Simulation summary

rhombohedral AlInO3 (R3c, no. 161) / DFT-PBEsol (remark: without LO-TO splitting) / top optical phonon: 677 cm⁻¹
trigonal CuAg (P3m1, no. 156) / EAM (force field) (remark: without LO-TO splitting) / top optical phonon: 243 cm⁻¹
InGaNAs (R3m) / DFT-PBE (remark: without LO-TO splitting) / top optical phonon: 466 cm⁻¹
orthorhombic NiRuGe2 (Pmn2_1, no. 31) / DFT-PBE (remark: without LO-TO splitting) / top optical phonon: 295 cm⁻¹
TiNb2CN2 (Imm2) / PET-MAD-S 1.6 (machine-learned potential) (remark: without LO-TO splitting) / top optical phonon: 628 cm⁻¹
monoclinic ordered Hf0.5Zr0.5N (C2/m, no. 12) / SevenNet-l3i5 (machine-learned potential) (remark: without LO-TO splitting) / top optical phonon: 687 cm⁻¹
TiIrO4 (Cmmm) / DFT-PBE (remark: without LO-TO splitting) / top optical phonon: 755 cm⁻¹
orthorhombic NiCoGeSi (Pmn2_1, no. 31) / PET-OMat-S (machine-learned potential) (remark: without LO-TO splitting) / top optical phonon: 398 cm⁻¹
cubic Cu2Co (Fm-3m, no. 225) / MEAM (force field) (remark: without LO-TO splitting) / top optical phonon: 275 cm⁻¹
Y2CoAgBi2 (R3m) / PET-OMat-S (machine-learned potential) (remark: without LO-TO splitting) / top optical phonon: 179 cm⁻¹
Ca2PtZn (Amm2) / DFT-PBE (remark: without LO-TO splitting) / top optical phonon: 204 cm⁻¹
monoclinic Cu3InO2 (P2, no. 3) / DFT-PBEsol (remark: without LO-TO splitting) / top optical phonon: 658 cm⁻¹
monoclinic ordered Mg0.5Cd0.25Zn0.25O (Cm, no. 8) / DFT-PBE (remark: without LO-TO splitting) / top optical phonon: 521 cm⁻¹
CdHgZnTe3 (Cm) / MACE-MPA-0 (machine-learned potential) (remark: without LO-TO splitting) / top optical phonon: 159 cm⁻¹
cubic CdAgLi2 (F-43m, no. 216) / SevenNet-0 (machine-learned potential) (remark: without LO-TO splitting) / top optical phonon: 252 cm⁻¹
MnFe2Co (P4mm) / PET-OMat-S (machine-learned potential) (remark: without LO-TO splitting) / top optical phonon: 277 cm⁻¹